Simulation summary

HSE06 hybrid DFT gives near-interfacial O_i defect in an a-Al2O3/a-InGa3Zn2O8 stack (0.2 Å from interface 1 in a-InGa3Zn2O8, bonded to 1 O for q = +2 and to 2 Ga + 2 Zn for q = -2) (remark: one site in one model; its depth differs with its charge) a net spin moment (charge state -1) of 1 μB, a length of the O atom's shortest bond, to Ga (charge state -1) of 1.869 Å, an intrinsic atomic orbital (IAO) charge of the O atom (charge state -1) of -0.97 e and a largest Hirshfeld spin of one atom, on O (charge state -1) of 0.63 μB. r2SCAN ΔSCF on r2SCAN+rVV10 geometries predicts that a surface O atom (bonded to 3 La, and to C of the adsorbate; 0.4 Å above the adsorbate-free surface's top heavy atom) beside intact adsorbed hexafluoroacetylacetone (enol) on pristine hexagonal La2O3(0001) (θ = 0.83 nm⁻²) (remark: its lab check passed, but had no case like this; the substrate's O line converged slowly; a little less sure, as it converged slowly) has a core-level O 1s binding-energy shift (relative to the substrate's own line) of 2.56 eV and a final-state (screening) part of the O 1s shift (relative to the substrate's own line) of 0.93 eV. harmonic transition-state theory on r2SCAN+rVV10//rev-vdW-DF2 gives the formation of CH2CH2OH* and H* from CH3CH2OH* on the Rh(111) slab with EtCp preadsorbed at a surface density of 1.9 nm⁻² (lateral cell area: 1.57 nm²) (remark: the same calculation in rev-vdW-DF2 missed its lab check on clean surfaces' barriers; any barrier to entering the layer is left out; the slab's lower magnetic state isn't used) a log10 of the reaction probability per collision from the gas (300 °C, if the layer doesn't block it) of -3.8. r2SCAN+rVV10//rev-vdW-DF2 predicts that the reaction TiO(CH3CH(CH3)O)3* → TiO(CH3CH(CH3)O)2* + CH3CH(CH3)O* on N/Ti-terminated TiN(100) (remark: this method puts whole depositions too far uphill) has a reaction energy (each species adsorbed separately) of 1.03 eV. optB88-vdW//rev-vdW-DF2 predicts that Si3H8 on Si-terminated MnP-type RhSi(011) (cell axes b < a < c) pre-covered with 12.6 Si/nm² (lateral cell area: 1.58 nm²) (remark: the same calculation in rev-vdW-DF2 missed its lab check on clean surfaces; an adsorbed state may be short-lived; it may split as it lands; the search may have missed a lower arrangement of the layer; it binds differently on the clean surface) has a change in adsorption energy from the clean surface (positive if weaker) of 0.19 eV. r2SCAN meta-GGA gives the recoil ejection of GeBr from the surface of bare buckled-dimer Ge(100)-p(2×2) + Br (6.3 nm⁻²) (1.28 nm² cell, 0 K, initial velocity along the outward normal given to the whole GeBr unit, which is anchored by 3 Ge-Ge bonds and whose Ge sits 2.18 Å below the top atom) (remark: this method missed its lab check on differences between elements' cohesive energies) a frozen-atom removal energy (to take neutral GeBr far away with every atom frozen) of 4.79 eV. PBEsol ΔSCF on HSE06 geometries gives a Si atom (bonded to 4 Si at 2.36 to 2.39 Å; 2.7 Å from the defect's centre; 4.8 Å into the Si from the interface) at interstitial H (charge -1; 7.4 Å into the Si from the interface) in a stack of Si4O5N2 on Si(001) (remark: atoms' shifts narrowly missed their lab check; one small model of the interface; the frozen core made Si's shifts 12% too large in test molecules) a core-level Si 2p binding-energy shift (relative to the same atom without the defect) of -0.54 eV, an initial-state part of the Si 2p shift (relative to the same atom without the defect) of -0.51 eV and a final-state (screening) part of the Si 2p shift (relative to the same atom without the defect) of -0.03 eV. r2SCAN ΔSCF gives N_B-O_N in hexagonal BN (at the measured lattice, charge +1, atom: O with 2 B at 1.38 Å, part of the defect) (remark: such values missed their lab check) a core-level O 1s binding-energy shift (relative to O on N's site at charge +1) of -3.21 eV, an initial-state part of the O 1s shift (relative to O on N's site at charge +1) of -3.17 eV and a final-state (screening) part of the O 1s shift (relative to O on N's site at charge +1) of -0.04 eV. GGA-PBEsol gives SiC (F-43m, #216) (strained along the (110) plane normal, no lateral cell relaxation) (remark: not checked against measurements) an ideal strength in uniaxial strain (first peak of the true stress) of 55.7 GPa and an engineering tensile strain at the peak stress of 27 %. HSE06-D3(BJ)//r2SCAN+rVV10 with a ωB97M-V cluster correction gives the etch step (*O)3SiCl + HF(g) → (*O)2SiClF + *OH (HF breaking the Si-O back bond) on (101)-oriented SiO2 in the alpha-cristobalite phase with 4.9 surface Cl atoms per nm² (1.63 nm² slab model) (remark: r2SCAN+rVV10 missed its lab check on barriers) an activation barrier (from the adsorbed state) of 1.31 eV, a transition-state energy (relative to the separated reactants) of 1.11 eV, a reverse barrier of 0.50 eV and an overall barrier (largest rise from any state to a later one) of 1.31 eV. PBE0-D3(BJ) on r2SCAN+rVV10 geometries gives the reaction La-O + CH3OH → La-OCH3 + H-O of one molecule with one La-O bond in LaAlO3 in the amorphous state (a 2.37-Å bond chosen so that the product is low in energy, with 6 O on the attacked La and 4 La on the leaving O at 96°, 115° and 138° to the bond) (remark: a learned potential made the glass; the molecule splits at another bond first; the attacked bond doesn't fully break) a calculated gap of the cell at Γ (in the product) of 6.05 eV. HSE06 on r2SCAN geometries predicts that an H atom (neighbours In at 1.75 Å (which has 4 O); nearest O at 2.59 and 2.73 Å; H at 2.29 Å) at two interstitial H from a split H2 (charge 0; as one H on metal and a hydroxyl; the metals nearest to either H are In at 1.7 Å, Zn at 2.5 Å, Ga at 2.6 Å, In at 2.6 Å and Ga at 3.0 Å) in amorphous In-Ga-Zn oxide (In:Ga:Zn = 2:1:1) (remark: such values missed their lab check, which had only other elements; a learned potential made the glass; the structure isn't a minimum in HSE06) has a quadrupole coupling C_Q of ²H of 0.054 MHz and a field-gradient asymmetry η of 0.09. PBEsol on HSE06 geometries predicts that the point defect Ni_Ti in tetragonal TiSrO3 (I4/mcm, #140) (charge -1, spin 1/2, about C1 symmetry, nucleus: Ti with 6 O at 1.84 to 2.04 Å, 3.88 Å from the atom with the most spin, mean of 2 alike) (remark: not checked against measurements; some of the distortion may be the host's own) has a quadrupole coupling eQVzz/h of ⁴⁷Ti of -15.2 MHz. harmonic transition-state theory on RPBE//rev-vdW-DF2 gives C–F bond scission in CF* to give C* and F* on Ru(0001) at a precoverage of 5.9 I/nm² (lateral cell area: 1.02 nm²) a log10 of the forward rate constant in s⁻¹ (200 °C) of 0.5, a log10 of the forward rate constant in s⁻¹ (300 °C) of 2.7, a log10 of the forward rate constant in s⁻¹ (400 °C) of 4.2 and a log10 of the backward rate constant in s⁻¹ (300 °C, per site at unit coverages) of 1.7. DD-PBE0 on HSE06 geometries gives C on Al's site next to Mg on Al's site in alpha-Al2O3 (R-3c) (charge -1, spin 1/2, about C1 symmetry) a net spin on all the Al atoms of 0.04 electrons, a net spin on all the C atoms of 0.72 electrons, a net spin on all the Mg atoms of 0.00 electrons and a net spin on all the O atoms of 0.24 electrons. HSE06 on r2SCAN geometries gives an O atom (bonded to 3 In; 3.27 Å from the defect) at an O vacancy (charge +2; the missing O was bonded to 3 In and 1 Ga; nearest metals In at 2.4 Å, Ga at 2.5 Å, In at 2.5 Å, In at 2.6 Å and Ga at 3.3 Å) in amorphous In-Ga-O with In:Ga = 2:1 (remark: such values missed their lab check; a learned potential made the glass; includes a lasting rearrangement of the glass) a quadrupole coupling C_Q of ¹⁷O of 4.09 MHz. rev-vdW-DF2 gives an ordered monolayer of the thiol C4H10S (R-SH → RS* + ½ H2, R = butyl) on bare Nb(110) (3.72 molecules per nm², 2 per cell) (remark: this kind of calculation missed its lab check) a monolayer thickness (from the uncoated surface's top atom to the molecules', not counting H) of 5.9 Å. rev-vdW-DF2 predicts that an ordered monolayer of the phosphonic acid C10H6F17O3P (R-PO(OH)2 → RPO3* + H2, R = 1H,1H,2H,2H-perfluorodecyl) on bare Co(0001) (3.81 molecules per nm², 2 per cell) (remark: this kind of calculation missed its lab check; such changes were mostly too negative) has a change in work function on coating of 0.73 eV. PBEsol on HSE06 geometries gives In_Hf-Nb_Hf in m-HfO2 (charge -1, spin 1/2, about C1 symmetry, nucleus: Hf with 7 O at 2.04 to 2.24 Å, 4.05 Å from the atom with the most spin) a net spin on the atom (in its Voronoi cell) of 0.006 electrons. DD-PBE0 on HSE06 geometries gives Ir on Zr's site in monoclinic ZrO2 (P21/c) (charge +1, spin 1, about C1 symmetry, nucleus: Zr with 7 O at 2.04 to 2.27 Å, 3.21 Å from the atom with the most spin) (remark: the ground state is unsure) a net spin on the atom (in its Voronoi cell) of 0.002 electrons. HSE06 hybrid DFT gives F on O's site next to Zr on Y's site in cubic Y2O3 (Ia-3) (in its lowest form at each charge) (remark: the supercell may bias an open shell's anisotropy; not checked against measurements) a transition level above the valence band top at a hydrostatic volume change of -1.5% (0/-1) of 5.331 eV, a transition level above the valence band top at a hydrostatic volume change of +1.5% (0/-1) of 5.249 eV, a transition level above the valence band top at -2% biaxial strain in the (001) plane in the most favourable orientation (0/-1) of 5.329 eV, a transition level above the valence band top at +2% biaxial strain in the (001) plane in the most favourable orientation (0/-1) of 5.192 eV, a transition level above the valence band top at -1% strain under uniaxial stress along [110] in the most favourable orientation (0/-1) of 5.303 eV and a transition level above the valence band top at +1% strain under uniaxial stress along [110] in the most favourable orientation (0/-1) of 5.267 eV. ωB97M-V/C-PCM//B3LYP-D4 gives the aqueous cleavage of the Sn-O bond of Sn(OH)-OSnOH (a cluster model of SnO) by HF2⁻ (3 further explicit waters, etchant at 1 mol/L, a path on which the metal first binds the new group) (remark: this method missed its lab check; rough, as its top isn't a saddle; the metal has fewer neighbors than in many solids, so may react far more easily than its film; the metal may hold too few waters; ωB97M-V's barriers on metals are below measured ones; forms with a further bridge, which can be much lower, were left out) a Gibbs energy barrier at 25 °C (largest rise from the reactants or any minimum reached first) of 36.8 kJ/mol and a log10 of the Eyring rate per bond in s⁻¹ (25 °C, 1 mol/L of etchant) of 6.4. ωB97M-V/SMD//B3LYP-D4 predicts that aqueous-phase scission of the scandium–oxygen bond in Sc(OH)F(H2O)-OSc(OH)2(H2O) (a molecular model for Sc2O3) by the F⁻ ion (microsolvated by 3 additional H2O, etchant at 1 M, associative route (new group binds the metal first), not the lowest identified) (remark: this method missed its lab check; the metal has fewer neighbors than in many solids, so may react far more easily than its film; the metal may hold too few waters; ωB97M-V's barriers on metals are below measured ones; forms with a further bridge, which can be much lower, were left out) has a Gibbs energy barrier at 25 °C (largest rise from the reactants or any minimum reached first) of 43.6 kJ/mol. HSE06 hybrid DFT predicts that an Al vacancy near the interface of pseudomorphic Al0.5Ga0.5N on GaN(0001) (1.6 Å into the Al0.5Ga0.5N from interface 1, the Ga face, (0001), of GaN against Al0.5Ga0.5N, at a site bonded to 4 N) (remark: one site in one model; a broken-symmetry spin state; this method missed its lab check) has an effective correlation energy U (charge 0) of 0.68 eV.